Calculated properties

crystal  symmetry  case  functional  remark  result
Sr4Mg3  Cmmm  Mg-site Zn, 1 out of 12  HSE06  -  electronic density of states near the Fermi level (within about 0.4 eV) 0.884 states/eV per atom
Zr2Al3  Fdd2  (1 0 0) surface, 11.9 Å thick film  PET-OMat-S (machine-learned potential)  -  surface energy σ 1.70 J/m2
Sn3Ge7Si2  C2  neutral Sn vacancy defect (next to 2 Ge and 2 Sn), vs. pure elements, 36 atoms/cell  optB88-vdW  doubtful: it includes the strain energy of another functional's geometry  ΔEf 0.49 eV
Hf3Si2  P4/mbm  -  r²SCAN+SOC  doubtful: it includes the strain energy of another functional's geometry  enthalpy of formation -0.84 eV per atom
NbIr3Al2  P4/mmm  -  PBEsol  -  cell volume per atom 14.1 Å³ per atom
IrGeP  Pmn2_1  -  HSE06  -  CBM effective mass 0.65 mₑ
L12 Cu3Zn  -  (1 1 1) surface, 4.2 Å thick film  HSE06  -  calculated band gap 0.00 eV
wurtsalt ZnZrN2  P3m1  N-site Ge (6-fold site), 1 out of 18  HSE06  -  unit cell dimension a 3.320 Å; cell parameter along the c axis 5.294 Å; ⟨dNN⟩ (dopant site, 6-fold coordination) 2.536 Å; relative change in volume per atom 3.163 %
K2AlF6  -  (10-10) slab, around 10 Å in thickness, indices relative to the ordered structure's axes, outermost K exchanged for Na  r²SCAN  -  electronic density of states near the Fermi level (within about 0.2 eV) 1.324 states/eV per atom
Ag2GeSSe2  Cmc2_1  (0 1 0) surface, 10.7 Å thick film  PBEsol  -  CBM depth below vacuum 4.76 eV
NbW4Mo2  Fmm2  (1 0 0) surface, 7.9 Å thick film  r²SCAN  -  surface energy σ 3.80 J/m2
Au5Zn4Ge  P4/mmm  (101) surface, 6.3 Å film  r²SCAN  -  workfunction 4.61 eV
CoNiCu2  R-3m  (11-20) surface, 7.4 Å film  HSE06  doubtful: it includes the strain energy of another functional's geometry  surface energy σ 1.72 J/m2
TiPt3Se8  P-3m1  neutral Se vacancy (site 3 of 4), 36-atom cell, from the pure elements  MS0  doubtful: it includes the strain energy of another functional's geometry  ΔEf 2.28 eV
TaMo3Ir8Co4  Cm  -  r²SCAN  -  crystallographic density Dx 17.12 g/cm3; mean NN distance 2.608 Å; unit cell dimension a 10.80 Å; cell length b 8.626 Å; cell parameter along the c axis 5.377 Å; β angle of the conventional unit cell 119.8 degrees
Ba2AuP  -  (110) slab, around 8 Å in thickness, indices relative to the ordered structure's axes, outermost P exchanged for Bi  TASK  -  ionization potential 2.69 eV